Formula; Space group; Case; Theory; Result
tetragonal CuInO2; I-42d; -; DFT-PBEsol; "mass per unit volume 6.371 g cm⁻³; mean nearest-neighbour distance 2.063 Å; cell parameter a 4.697 Å; c-axis lattice parameter 9.941 Å; average distance from the O site to its 4 nearest neighbors 2.074 Å"
D022 TiAl3; I4/mmm; +0.8% uniaxial strain along [001]; DFT-r2SCAN; "electronic DOS in a window of about ±0.2 eV centered on the Fermi energy 0.394 states/eV per atom; average Fermi velocity 5.119 10⁵ m/s; unscreened plasma energy averaged over polarisation directions 4.457 eV; ħω_p,ab 4.617 eV; intraband plasma frequency ωp (E ∥ c) 4.118 eV; bulk resistivity × MFP, directional mean 14.31 10⁻¹⁶ Ω m²"
zincblende SnGe; -; -; MS2; electronic DOS in a window of about ±0.4 eV centered on the Fermi energy 0.043 states/eV per atom
Ti3Ru2Os; P-3m1; -; TPSS; mean atomic volume 14 Å3/atom